surface reaction N(CH3)2(ads) + HCOOH(ads) → HN(CH3)2(ads) + HCOO(ads) on Mo(111) by harmonic transition-state theory on rev-vdW-DF2 (remark: this method missed its lab check on barriers) -> log10 of the forward rate constant in s⁻¹ (200 °C, per site at unit coverages) 9.0, log10 of the forward rate constant in s⁻¹ (300 °C, per site at unit coverages) 9.6, log10 of the forward rate constant in s⁻¹ (400 °C, per site at unit coverages) 10.0, log10 of the backward rate constant in s⁻¹ (300 °C, per site at unit coverages) 6.0